Computed values

Formula & Space group & Case & Method & Remark & Result \\
\hline
amorphous In-Zn mixed oxide with a molar In-to-Zn ratio of 1:2 & - & O atom (bonded to 3 In and 1 Zn at 1.99 to 2.27 Å), non-defective cell, melt-quench realization 2 & r2SCAN & such values missed their lab check; a learned potential made the glass; the sign means little, as η is near 1 & C_Q (e²qQ/h) of ¹⁷O -1.69 MHz; EFG tensor asymmetry 0.95 \\
elementary step SiClF3* → SiF3* + Cl* on the Si-terminated (011) surface of PtSi (axes b < a < c) & - & - & optB88-vdW//rev-vdW-DF2 & the same calculation in rev-vdW-DF2 missed its lab check & intrinsic activation energy of the surface step, from the adsorbed reactant 0.56 eV; transition-state level on the energy profile, with the gas-phase reactant as zero 0.19 eV \\
3-hexyne adsorbed on bare Mo(110) & - & coverage 0.89 per nm², intact & vdW-DF2 & - & closest bonding distance of adsorbate C to surface Mo 2.23 Å \\
TaC & Fm-3m & Ni migration by the vacancy mechanism, on Ta's site, paired with a vacancy of Ta & r2SCAN & not checked against measurements; a lower path may be missing; activation energies built on it missed their lab check & migration barrier in all three dimensions 3.99 eV; highest transition-state energy among the impurity hops, referenced to the ground-state impurity–vacancy complex 0.70 eV \\
clean monoclinic ZrO2(-111) slab & - & O atom (in C5H7O2; bonded to C, and to Zr of the surface; one of 2 alike) of reacted acetylacetone (enol) (split into C5H7O2 (on Zr) and H (on O)), areal coverage of 0.75 per square nanometer & PBEsol ΔSCF on r²SCAN+rVV10 geometries & not checked against measurements; other products may be lower & O 1s XPS chemical shift from O bound to C in gas-phase acetylacetone (Hacac) -0.67 eV \\
vacancy-compensated Sc-doped HfO2 (monoclinic, P21/c) with 12.5% Sc on cation sites and 3.12% vacancies on O sites & - & zero pressure, one Hf28Sc4O62 SQS & HSE06 & not checked against measurements & average high-frequency dielectric constant ε∞ 4.18 \\
SiI4-adsorbed hydroxylated m-HfO2 (-111) surface, 2.3 bridging and 2.3 terminal OH groups/nm² & - & coverage 0.76 per nm², reacted: split into SiI3 (on Hf and O) and I (on Hf), 1 I-Si bond opened & HSE06-D3//r²SCAN+rVV10 & not checked against measurements; other products may be lower & energy change on reactive adsorption of the gas-phase molecule (negative if exothermic) -3.18 eV \\
α-cristobalite SiO2(101) surface with 4.9 Cl atoms per nm² & - & recoil ejection of Cl from the surface, outermost Cl atom with 1 Cl-Si bond to the surface, recoil along the outward surface normal, 1.63 nm² cell, 0 K & r²SCAN molecular dynamics & not checked against measurements; from the kinematics of one elastic head-on hit from behind, so not a sputtering threshold & lowest helium ion kinetic energy that can impart the threshold recoil 16.1 eV; lowest neon ion kinetic energy that can impart the threshold recoil 6.35 eV; lowest argon ion kinetic energy that can impart the threshold recoil 5.89 eV; lowest krypton ion kinetic energy that can impart the threshold recoil 7.03 eV; lowest xenon ion kinetic energy that can impart the threshold recoil 8.77 eV; electron energy at which the maximum energy transfer T_max equals the threshold recoil energy 87.4 keV \\
gas-phase dissociation Ni(OH)(acac)⁺ → Ni(acac) + OH⁺ & - & acac: acetylacetonato & ωB97M-V//ωB97X-D3(BJ) & not checked against measurements; a ground state's spin is unsure; spin-contaminated & dissociation energy D_0 8.03 eV \\
gas-phase dissociative ionization e⁻ + InMe(PH3) → In(PH3)⁺ + CH3 + 2 e⁻ & - & - & CCSD(T)//ωB97X-D3(BJ) & not checked against measurements & thermodynamic threshold energy at 0 K 7.46 eV \\
InGaZnO4 with an amorphous structure & - & In atom (bonded to 5 O at 2.01 to 2.48 Å), non-defective cell, melt-quench realization 4 & LAK on r²SCAN geometries & such values missed their lab check, which had only other elements; a learned potential made the glass & ¹¹⁵In nuclear quadrupole coupling constant (C_Q) 249 MHz \\
zinc-blende InAs & F-43m & C on As's site, charge -1, no free-carrier scattering, 1e20 defects/cm³ & PBEsol (partly with r²SCAN force constants) + T-matrix and Boltzmann transport & the same calculation in r2SCAN missed its lab check on dopants that give free carriers; the defect's scattering is probably a little low; the host's gap nearly or wholly closes in this functional & lattice thermal conductivity κL at 200 K 23.1 W/mK; lattice thermal conductivity κL at 400 K 11.3 W/mK; lattice thermal conductivity κL at 600 K 7.16 W/mK \\
Ru(cyclo[CH2CHCHCHCHCH])(CO)3 adsorbed on Ru(0001) precovered with 7.5 CO per nm² & - & 1.59 nm² cell & rev-vdW-DF2 & - & net QTAIM charge on the adsorbate -0.88 e; adsorption-induced work function change -0.99 eV; highest-frequency harmonic mode of the adsorbate 3127 cm-1 \\
intermediate of the gas-phase ligand exchange Pt(CH3)2(cod) + AlH3 → PtH(CH3)(cod) + AlH2(CH3) & - & singlet, with both the old and the new bonds; cod: 1,5-cyclooctadiene & ωB97X-D3(BJ) & - & r(Pt–C) of the scissile bond 2.45 Å; Mayer bond order of the Pt–C bond broken in the reaction 0.38; r(Al–H) of the scissile bond 1.80 Å; Mayer bond order of the Al–H bond broken in the reaction 0.42; d(Pt–H) for the bond formed by the reaction 1.72 Å; Mayer bond order of the new Pt–H bond made by the reaction 0.46 \\
Ru2Si & Pnma & silicon interstitial, Si interstitial in a split configuration with the Ru atom at a Ru site, Si-Ru axis ≈ ⟨001⟩ & PBEsol + dilute-defect thermodynamics & not checked against measurements & effective defect formation energy E_f,eff from the local Arrhenius slope of concentration at 300 °C, stoichiometric compound 3.13 eV; Arrhenius formation energy at 300 °C in Ru-rich material (0.2 at.% excess Ru) 3.82 eV; Arrhenius formation energy at 300 °C in Si-rich material (0.2 at.% excess Si) 2.44 eV \\
tetragonal (P42/nmc) Hf0.5Zr0.5O2 with Er on 12.5% of the cation sites and compensating vacancies on 3.12% of the O sites & - & stress-free, one quasi-random Hf14Zr14Er4O62 cell & r²SCAN+rVV10 & not checked against measurements & shortest axis of the pseudocubic unit cell 5.106 Å; intermediate pseudo-cubic cell parameter 5.123 Å; longest edge of the pseudocubic cell 5.130 Å \\
AlAs & F-43m & 90° Shockley partial, Burgers vector 1/6⟨112⟩, line along ⟨110⟩, glide plane (111), core structure: glide set, with the single-period reconstruction, dipole array with cores 20 Å apart & r2SCAN & not checked against measurements & minimum Voronoi atomic volume deviation from the bulk value in the Al dislocation core -5.4 %; maximum change in atomic Voronoi volume relative to bulk at the Al core 6.7 % \\
Sn on W's site in amorphous W2C & - & mean over sites & PBEsol on r²SCAN geometries & not checked against measurements; a learned potential made the glass; some hops differ from the host atom's; only 2 sites gave a value; sites were chosen for an easy hop of the host's atom & attractive interaction energy with a neighbouring W vacancy (negative if repulsive) 0.13 eV \\
amorphous gallium zinc oxide (1:2 Ga:Zn) with one O replaced by N & - & site: O, original coordination: 4 Zn (1.90, 1.92, 1.95, 2.04 Å) & HISS & a learned potential made the glass; not checked against measurements, and a related check on crystals missed; one site in one model & V_O filling energy per ½N2 (charge 0 vacant, -1 occupied, εF at the CBM, negative if energy is released) -0.15 eV; V_O filling energy per ½N2 (charge +2 vacant, -1 occupied, εF at the CBM, negative if energy is released) -1.47 eV \\
Cu2O(100) model of the Cu native oxide, with 5.6 bridging OH sites per nm² & - & reaction Ru(tmm)(CO)3 → Ru(tmm)(CO)2* + CO (Ru(tmm)(CO)3 = tricarbonyl(trimethylenemethane)ruthenium) at a full inhibitor layer of (dimethylamino)trimethylsilane (bound by SiMe3(NMe2) + H* → SiC3H9* + C2H7N; 2.8 per nm²), A = 1.43 nm², P = 10 Pa & transition-state theory on r²SCAN+rVV10 & not checked against measurements; from a constrained structure, not a true saddle; with estimated vibrations & log10 of the pre-exponential factor for the reaction from the adsorbed state in s⁻¹ at 250 °C 12.4; base-10 logarithm of the unimolecular rate constant from the adsorbed state in s⁻¹ at 250 °C -22.8 \\
V_O defect in amorphous In-Ga-Zn oxide, In/Ga/Zn = 2/3/1 & - & sample #8, 174 atoms & HSE06 (relaxed in HSE06) + transition-state theory with r²SCAN prefactors & a learned potential made the glass; not checked against measurements; the highest saddle's energy is only estimated; corrected for the glass's own relaxation & log₁₀ D_eff (cm² s⁻¹) at 100 °C, accounting for trapping in charge state 0, with the Fermi level at the conduction-band minimum -17.7; log₁₀ D_eff (cm² s⁻¹) at 200 °C, accounting for trapping in charge state 0, with the Fermi level at the conduction-band minimum -14.3; log₁₀ D_eff (cm² s⁻¹) at 300 °C, accounting for trapping in charge state 0, with the Fermi level at the conduction-band minimum -12.1; log₁₀ D_eff (cm² s⁻¹) at 400 °C, accounting for trapping in charge state 0, with the Fermi level at the conduction-band minimum -10.5 \\
gas-phase ligand-exchange reaction GeH4 + Al(CH3)3 → GeH3CH3 + AlH(CH3)2 & - & - & ωB97X-D3(BJ) & - & d(Ge–C) of the new bond in the first product 1.95 Å; Mayer bond index for the Ge-C bond formed in the first product 1.06; Hirshfeld stockholder charge on the first product's germanium atom 0.28 e; newly formed Al–H bond distance in product 2 1.59 Å; BO_Mayer(Al–H) of the new bond in product 2 0.94; Hirshfeld partial charge q(Al) in the second product 0.55 e \\
SnO2(110) (rutile, fluorinated, initial terminal F: 4.7 nm⁻², initial bridging F: 4.7 nm⁻², HF adsorbed: 0.8 nm⁻²) & - & periodic surface cell, 1.29 nm² in area & r²SCAN+rVV10 & sensitive to the slab's thickness & change in the vacuum level from the unmodified surface, with potentials aligned deep in the slab 0.00 eV \\
ZrO2 (polar orthorhombic, No. 29) doped with La on 12.5% of cation sites and F on 6.25% of anion sites & - & 0 GPa, one Zr28La4O60F4 quasirandom supercell, lowest of the unconstrained ferroelectric switching paths found, 32 formula units & HSE06 on r²SCAN+rVV10 geometries & - & computed band gap (at the transition state) 5.54 eV \\
Σ19 (532)[-111] symmetric tilt grain boundary in fcc Au & - & - & r2SCAN & - & radius of the largest empty sphere, measured to the nearest atom center 2.35 Å \\
diamond cubic Si & - & selenium substitutional next to a fluorine interstitial defect, charge +1, atom: Se with 6 Si at 2.40 to 3.04 Å and 1 F at 2.49 Å, part of the defect & r²SCAN ΔSCF & such values missed their lab check, which had only other elements; one k-point can split like atoms by about 0.3 eV & initial-state contribution to the Se 3d core-level shift relative to substitutional Se on the Si site in charge state 0 -0.08 eV \\
vacancy-compensated La-doped Hf0.5Zr0.5O2 (monoclinic, P21/c) with 6.25% La on cation sites and 1.56% vacancies on O sites & - & on a (111) polar-phase template at +3% epitaxial strain, in its own energetically favored orientation, one Hf15Zr15La2O63 quasirandom configuration & r2SCAN & not checked against measurements & shortest axis of the pseudocubic unit cell 5.034 Å; intermediate pseudo-cubic cell parameter 5.201 Å; longest edge of the pseudocubic cell 5.372 Å \\
perovskite-type SrTiO3 in which lanthanum replaces 1 of the strontium atoms and aluminum replaces 1 of the titanium atoms in 4 formula units & - & lowest arrangement found, (001) film clamped to the lattice of SrMoO3, space group P1, pseudocubic axes a ≤ b, single domain at 0 K and fixed strain & PBEsol & the same calculation in r2SCAN+rVV10 missed its lab check; for one orientation of the dopants; the cell is polar, so this may be a frozen ferroelectric's response; omits the quantum motion that keeps real SrTiO3 non-polar & isotropic average of the static dielectric tensor 84.9; static relative permittivity along the film normal 52.6; static εr (E ∥ a) 93.3; zero-frequency dielectric constant for E ∥ b 109; static εr along c 52.6 \\
SiMe3(NMe2) adsorbed on bare bixbyite In2O3(111) & - & coverage 0.56 per nm², intact & RPBE-D3//r²SCAN+rVV10 & not checked against measurements & E_ads (negative for stable adsorption) -1.06 eV \\
neutral Li atom interacting with a neutral Br atom in vacuum & - & energy: CM frame, scattering: classical, potential: repulsive part, state: lowest found & scalar-relativistic CCSD(T) & not checked against measurements & MTCS at 100 eV 1.87 Å²; MTCS at 300 eV 0.938 Å²; MTCS at 1000 eV 0.376 Å² \\
Al(CH3)2F* → Al(CH3)2* + F* on Al/Rh-terminated RhAl(110) & - & - & rev-vdW-DF2 & - & length of the breaking Al-F bond in the transition state 3.19 Å; magnitude of the imaginary frequency at the transition state in the rigid-slab approximation 47 cm-1; net atomic Bader charges summed over the adsorbate in the transition state -0.29 e; ZPE correction to Ea,fwd -0.06 eV \\
bare W(110) & - & reaction [C2H3O2]* + Hf(MeCp)2Me(OMe) → Me* + [C2H3O2]Hf(MeCp)2(OMe)* (Hf(MeCp)2Me(OMe) = methoxo(methyl)bis(methylcyclopentadienyl)hafnium) at a full inhibitor layer of acetic acid (bound by AcOH → C2H3O2* + ½ H2; 7.4 per nm²), 1.48 nm² cell & optB88-vdW//r²SCAN+rVV10 & not checked against measurements; from a constrained structure, not a true saddle & transition-state energy relative to the separated reactants 6.13 eV \\